Simulation summary

crystal  space group  case  functional  remark  ionization energy [eV]
B5SbAs4  R3m  (11-20) surface, 3.4 Å film  HSE  -  5.81
In₂PSb  -  film with its surfaces parallel to the (110) planes, about 9 Å thick, with N for the outermost P  HISS  -  5.25
rhombohedral Pb₂CdSn₂S₅  R-3m  (11-20) slab, 4.1 Å film  HSE03  -  5.17
orthorhombic MgCdZnTe₃  Imm2  (010) slab, 8.9 Å film  GGA-PBEsol  -  5.44
monoclinic Ga₃SeS₂  Cm  isolated sheet, 2 layers  TM  doubtful  5.60
AuGaTe3  P-1  (010) surface, 6.4 Å film  HSE  -  4.77
SrBe2N2  I4/mcm  (100) surface, 5.6 Å film  HSE  -  4.73
monoclinic In₂GaAlS₆  C2/c  (010) slab, 7.8 Å film  HSE  -  6.63
tetragonal Pb₅SSe₂Te₂  I4mm  (110) slab, 8.8 Å film  HISS  -  5.11
orthorhombic Hg₃STe₂  Imm2  (100) slab, 8.9 Å film  HSE  -  5.61
tetragonal Cs₂CdGeTe₄  I-42m  (100) slab, 13.5 Å film  r2SCAN+D3(BJ)  -  5.28
monoclinic BiSO₃F  P2₁/m  (110) slab, 7.6 Å film  TASK  -  6.41
monoclinic CdSn₂O₂Br₂  C2/m  isolated sheet, 1 layer  HSE  -  6.40
orthorhombic AgBiSF₂  Cmcm  (100) slab, 3.8 Å film  HISS+SOC  -  7.42
cubic MgAgP  F-43m  (110) slab, 8.6 Å film  TASK  -  3.88
monoclinic CsTeSe₃  P2₁/c  (001) slab, 13.1 Å film  r2SCAN+D3(BJ)  -  3.88
orthorhombic FeTi₂O₅  Cmcm  (001) slab, 20.0 Å film  HSE  -  4.95
In2HfCl2Br4  C2/m  (001) surface, 11.9 Å film  r2SCAN+SOC  -  6.71
monoclinic Pb₃SnS₄  P2₁/m  (010) slab, 10.3 Å film  LDA  -  4.85
Ba₂MgAsSb  -  film with its surfaces parallel to the (100) planes, about 10 Å thick (on the ordered crystal's own axes), with Sr for the outermost Ba  LDA  -  3.88
Cs2CaCd2S4  C2/m  (010) surface, 6.3 Å film  GGA-PBEsol  doubtful: the cell's symmetry or starting geometry may have kept it from a lower structure  3.66
trigonal CaMg₂P₂O₈  P-3  (10-11) slab, 3.8 Å film  BEEF-vdW  -  7.44
NaAlSe2  C2/m  (001) surface, 16.9 Å film  TM  -  6.27
LiScF4  I41/a  (001) surface, 7.5 Å film  HSE12s  -  11.38